When the band of the Mo-Cl stretch of Cl bonded to Mo (mixed with the skeletal bend at Mo bonded to Cl, two O and S; one mode per cell) at the reacting site after the step S-H* + MoO2Cl2 → S-MoO2Cl* + HCl on zinc-blende ZnS(110), with one H2S for each top Zn, a third of them split into SH and H (1.2 nm² cell) is calculated with DFT (PBEsol) (remark: not checked against measurements; the product may have lower forms; rough, from few k-points), the IR intensity per cell summed over both in-plane directions is 76 km/mol.
When an O atom (bonded to 1 In and 2 Ga; 2.84 Å from the defect) (the lower in coupling of 2 such) at an O vacancy holding two H (charge 0; as two H on metals; the missing O was bonded to 1 In and 2 Ga; nearest metals Ga at 1.8 Å, In at 2.2 Å, Ga at 2.4 Å, Ga at 3.4 Å and Ga at 3.8 Å) in amorphous In-Ga-Zn-O (In:Ga:Zn = 2:3:1) is calculated with DFT (r2SCAN) (remark: such values missed their lab check; a learned potential made the glass), the ¹⁷O C_Q is 4.48 MHz and the quadrupolar asymmetry parameter ηQ is 0.81.
When 4H-SiC (P63mc) doped with vanadium to 1.3×10²¹ cm⁻³ (2.78% of the silicon sites) (ordered neutral k-site dopants, 4 C neighbors, undoped-host lattice (r2SCAN), site sym. m, w/o SOC) is calculated with HSE06 on r2SCAN geometries (remark: not checked against measurements; another form is close in energy, and other methods may prefer it), the mean energy of the 2nd-lowest spin-minority V d-like level in the CB above the VB edge is 4.97 eV, the band bottom of the second-lowest minority spin V d resonance in the conduction band relative to EV is 4.80 eV, the upper edge of the second-lowest minority-spin V d level in the conduction band relative to the VBM is 5.04 eV, the electron occupancy of the next-to-lowest minority-spin V d level lying in the conduction band is 0.0 % and the share of the second-lowest minority-spin V d level in the conduction band residing on V is 39 %.
When N diffusion along the coincidence interface of Rh(111) with N-terminated wurtzite AlN(000-1) (domain-matched at 4:3 surface unit cells, 30° twist, AlN carrying strains of -0.1% and -0.1%) is calculated with RPBE (remark: the same calculation in r2SCAN missed its lab check; an idealized interface), the segregation energy relative to the most stable site in bulk Rh (negative = favourable) is -0.60 eV.
We ran DFT (r2SCAN) on cleavage along a (111) plane decorated with H interstitials in CoSi2 (Fm-3m, No. 225) (fluorite-type, areal density 2.05 nm⁻² of H (1 in 4 primitive cells of the plane), charge-neutral, split between layers 1.53 Å apart, Si termination on both halves, H incorporated in the uncleaved crystal) and found that its net Bader charge of hydrogen is -0.29 e, its minimum H-Co distance is 1.45 Å and its expansion perpendicular to the sheet is 0.00 Å.
When the product complex of the gas-phase ligand exchange WOF4 + Al(CH3)2Cl → WOClF3 + Al(CH3)2F (singlet) is calculated with ωB97X-V, the F–Al distance for the extra bond between the two reactants is 1.90 Å, the bond order (Mayer) of the additional F···Al bonding interaction between the reactants is 0.46 and the overall charge on the first reactant's atoms by Hirshfeld (stockholder) partitioning is -0.09 e.
We ran HSE06 on r2SCAN geometries on an O atom (bonded to 3 Ga at 1.85 to 2.08 Å) in amorphous In-Ga-Zn-O (In:Ga:Zn = 1:4:1) (melt-quench model no. 6, without defects) (remark: such values missed their lab check; a learned potential made the glass) and found that its ¹⁷O C_Q is 5.59 MHz.
When a Ga atom (bonded to 5 O; 3.16 Å from the defect) at an O vacancy with one H 2.3 Å away (charge -1; as H on metal; the missing O was bonded to 3 In and 1 Ga; the metals nearest to the vacant site are In at 1.9 Å, In at 1.9 Å, Ga at 2.1 Å, In at 2.6 Å and Ga at 3.6 Å) in amorphous InGaZnO4 is calculated with DFT (r2SCAN) (remark: not checked against measurements; a learned potential made the glass; it may ionize in a larger cell; metals trap two of the electrons, and in HSE06 such forms are almost never as stable as charge +1; without the cell's charged background, about 0.2 eV higher per unit of positive charge; with the core hole its sign may differ), the initial-state gallium 1s core-electron binding energy minus its mean value in the film without defects is -0.07 eV and the Ga 1s binding energy shift in the initial-state approximation, relative to the same atom without the defect is 0.11 eV.